Computed values

| Crystal | Space group | Case | Functional | Remark | Result |
|---|---|---|---|---|---|
| single Cu adatom on the Au(100) surface | - | - | r2SCAN+rVV10 | - | shortest distance to an Au atom at the transition state of the lowest-barrier hop 2.42 Å; height above the topmost atom of the clean surface at the saddle point of the lowest-barrier hop 1.80 Å; Bader partial charge at the lowest-barrier hop's transition state 0.30 e; Hirshfeld spin moment (absolute value) of the diffusing adatom at the top of the lowest hopping barrier 0.00 μ_B |
| RhCl(CO)₂* → RhCl(CO)* + CO* on Rh(211) precovered with 10.3 B atoms/nm² | - | slab area 1.07 × 10⁻¹⁴ cm² per cell | harmonic transition-state theory on optB88-vdW//rev-vdW-DF2 | the same calculation in rev-vdW-DF2 missed its lab check on clean surfaces' barriers; it may split as it lands; may be too fast, as any rise to the separated fragments isn't counted | log₁₀ of the forward rate constant k_f (s⁻¹) at 200 °C 11.0; log₁₀ of the forward rate constant k_f (s⁻¹) at 300 °C 11.4; log₁₀ of the forward rate constant k_f (s⁻¹) at 400 °C 11.6 |
| antipolar orthorhombic (Pbca) ZrO₂ doped with 6.25 cat.% Sn | - | ε_xx = ε_yy = 0% referred to the polar phase's (111) plane, this phase's own lowest-energy orientation, one SQS realization, Zr₃₀Sn₂O₆₄ | DFT (PBEsol) | not checked against measurements | pseudocubic lattice parameter, shortest axis 5.031 Å; intermediate edge length of the pseudocubic cell 5.074 Å; longest pseudocubic lattice constant 5.253 Å |
| bare CoSi₂(111) slab whose topmost trilayer is Si–Co–Si | - | surface Si atom (bonded to 4 Co and 2 Si, and to P of the adsorbate; 1.5 Å below the adsorbate-free surface's top heavy atom) beside reacted PCl3 (split into P (on Co and Si), 2 × Cl (on Si) and Cl (on Co and Si)), adsorbed at a surface density of 0.91 × 10¹⁴ per cm² | PBEsol ΔSCF on r2SCAN+rVV10 geometries | its lab check passed, but had no case like this; other products may be lower | Si 2p3/2 core-level binding energy relative to E_F (calibrated against one experimental peak) 99.72 eV; silicon 2p3/2 core-electron binding energy shift (ΔCEBE) from the same level in the substrate 0.14 eV |
| fluorinated monoclinic HfO2(-111), with 18.3 F per nm² | - | surface Hf atom (bonded to 4 F and 4 O; 2.2 Å below the adsorbate-free surface's top heavy atom) beside intact adsorbed XeF2, coverage 0.76 per nm² | r2SCAN+rVV10 | the surface is metastable, as it has a lower form; a bond of the surface opens | distance from Hf to its nearest bonded F neighbour 1.90 Å; longest Hf–F bond length 2.24 Å; distance from Hf to its nearest bonded O neighbour 2.09 Å; longest Hf–O bond length 2.41 Å |
| Cl-adsorbed Co(0001) (θ = 4.8 Cl/nm², initially adsorbate-free surface) | - | removal of one surface atom as CoCl2(g), periodic surface cell, 0.63 nm² in area | RPBE//r2SCAN+rVV10 | not checked against measurements; an upper bound | E_rem, lowest value among the sites found, any ligands sourced from the surface 3.99 eV |
| gaseous Rh(OH)2Cl | - | - | PBE0-D3(BJ)//ωB97X-D3(BJ) | - | singlet–triplet gap (E_T − E_S) 11.7 kJ mol⁻¹ |
| tetragonal MoSi₂ | I4/mmm, no. 139 | 0.2 atomic percent excess molybdenum | PBEsol + transition-state theory with r2SCAN vibrations | the same calculation in r2SCAN missed its lab check on diffusion in compounds; a lower path may exist; may not be converged with the cell's size | diffusion activation energy Q in the c direction at 300 °C for net transport of entire formula units (not tracer diffusion) 2.96 eV; log10 of the mass-transport (not tracer) diffusion coefficient of whole formula units in cm²/s at 100 °C along the c axis -43.3; log10 of the mass-transport (not tracer) diffusion coefficient of whole formula units in cm²/s at 300 °C along the c axis -29.3; log10 of the mass-transport (not tracer) diffusion coefficient of whole formula units in cm²/s at 400 °C along the c axis -25.4 |
| bixbyite In₂O₃ | - | point defect N_O, total magnetization (μB): 2 for q = +3, 1 for q = +2 | HISS | the host also self-traps holes; such values missed their lab check | vertical luminescence energy for valence-band hole capture, initial defect charge +2 0.34 eV; vertical photoionisation energy for hole release from charge state +3 3.33 eV |
| ordered Hf₀.₅Zr₀.₅O₂ | Pc, no. 7 | La_Hf–C_O, polar orthorhombic phase, Hf and Zr in alternate (001) planes, charge 0, spin 1/2, on the O site with 2 Hf and 2 Zr at a mean 2.19 Å, about C1 symmetry, nucleus: O with 2 Hf at 2.02 to 2.23 Å and 1 Zr at 2.14 Å, 2.83 Å from the atom with the most spin | PBEsol on HSE06 geometries | this charge is never the stable one | isotropic ¹⁷O hyperfine constant A_iso -5.60 MHz; electron–nuclear dipolar coupling constant T for ¹⁷O (A∥ = A_iso + 2T) -3.86 MHz; electric quadrupole interaction constant eQV_zz/h of O-17 1.47 MHz; net unpaired spin inside the atomic Voronoi polyhedron 0.030 electrons |
| vacuum-separated Hf₀.₅Zr₀.₅O₂ (001) slab containing 6 cation layers and constructed from the monoclinic structure (space group P21/c) | - | Hf and Zr in alternate planes, 2×1 cell, bare, doped with 1 La for Hf and 1 interstitial H per 53 Å² cell, dopants in the middle layers | one-shot HSE06 on r2SCAN+rVV10 orbitals and geometries | not checked against measurements; the k-mesh can miss a band edge | IP (face with the higher vacuum level prior to doping) 8.36 eV; ionisation potential at the surface with the lower vacuum level before doping 8.12 eV; EA of the face with the higher vacuum level before doping 3.25 eV; χ at the face whose vacuum level was lower before doping 3.00 eV; theoretical band gap (counting any surface states) 5.1 eV |
| amorphous Ga-Zn oxide (Ga:Zn = 2:1) | - | Ga atom (bonded to 4 O; 3.43 Å from the defect) at an O vacancy (charge 0; the missing O was bonded to 3 Ga; nearest metals Ga at 1.4 Å, Ga at 1.5 Å, Ga at 2.8 Å, Ga at 3.4 Å and Ga at 3.6 Å) | DFT (r2SCAN) | such values missed their lab check; a learned potential made the glass; includes a lasting rearrangement of the glass | quadrupole interaction constant C_Q of the ⁷¹Ga nucleus -20.4 MHz; electric-field-gradient (EFG) asymmetry η 0.28 |
| hydrogenated amorphous silicon carbide (SiC:H) with 42% H (modelled as Si40C44H60) | - | reaction Si-C + HCl → Si-Cl + H-C of one molecule with one Si-C bond, at one 1.88 Å bond picked as typical, with the attacked Si bonded to 4 C, and the leaving C to 2 H and 2 Si at angles of 107°, 108° and 111° to the bond, at the transition state | r2SCAN+rVV10 | the glass is a bond-switching model | q_Bader(attacked Si) 2.55 e; Bader charge q(C) of the leaving atom -0.77 e; Bader charge of the molecule-derived Cl -0.70 e; net Bader charge on the transferring H -0.02 e |
| alpha-Al₂O₃ | R-3c, no. 167 | point defect Moᵢ, charge +2, spin 1, about S6 symmetry, nucleus: Al with 6 O at 1.81 to 2.03 Å, 2.88 Å from the atom with the most spin, mean of 6 alike | r2SCAN on HSE06 geometries | the isotropic part lacks core polarization | isotropic component of the aluminum-27 hyperfine interaction 3.62 MHz; b(²⁷Al) = (A_∥ − A_iso)/2 0.69 MHz |
| clean (100)-oriented MgO surface | - | C atom (in C2H6Al; bonded to 3 H and Al; one of 2 alike) of the adsorbed product of the step AlMe3 → AlMe2* + Me*, adsorbed at a surface density of 0.71 × 10¹⁴ per cm² | PBEsol ΔSCF on r2SCAN+rVV10 geometries | not checked against measurements; the product may have lower forms | C 1s BE shift from the vapor-phase AlMe3 value for C with bonds to 3 H and Al -1.82 eV |
| amorphous InGaZnO4 with 6.9 OH per nm² | - | band of the skeletal bend at N bonded to two C and Si (mixed with the torsion of CH3 bonded to C; skeletal bend at CH2 bonded to C and N; the 3rd highest in wavenumber of 3 such; one mode per cell) at the reacting site before the step O-SiH2(NEt2)* + H2O → O-SiH2(OH)* + HNEt2 (earlier: SiH2(NEt2)2 binds at O-H and loses NEt2 as HNEt2), 1.2 nm² cell | rev-vdW-DF2 | not checked against measurements; one small patch, and a learned potential made the glass | per-cell infrared absorption intensity for light polarized normal to the surface 0.6 km/mol |